PBEsol on rescaled r2SCAN geometries gives an unsupported nanowire of diameter 0.98 nm with its axis along [110], made of RuAl (#221) (24 atoms per repeat, as Al12Ru12) (remark: this method missed its lab check on elements' work functions) a WF of 4.48 eV.

PBEsol (partly with r2SCAN force constants) + T-matrix and Boltzmann transport gives Si-site Y in beta-Si3N4 (#176) (charge -1, no free-carrier scattering, 1e20 defects/cm³, averaged over directions) (remark: the same calculation in r2SCAN missed its lab check on dopants that give free carriers; the defect's scattering is probably a little low; this method makes the pure crystal's conductivity far too high) a kL (T = 200 K) of 59.5 W m-1 K-1, a kL (T = 400 K) of 40.1 W m-1 K-1 and a kL (T = 600 K) of 30.8 W m-1 K-1.

hybrid DFT (HSE06) predicts that Zn in an interstitial position in AlSb has a nearest-neighbor Zn-Sb distance (charge state +2) of 2.64 Å and a nearest-neighbor Zn-Al distance (charge state 0) of 2.69 Å.

PBE0-D3(BJ)//ωB97X-D3(BJ) predicts that the gas-phase dissociative ionization e⁻ + Sn(vinyl)2 → Sn(vinyl) + C2H3⁺ + 2 e⁻ (remark: not checked against measurements) has a 0 K thermochemical threshold energy of 11.42 eV.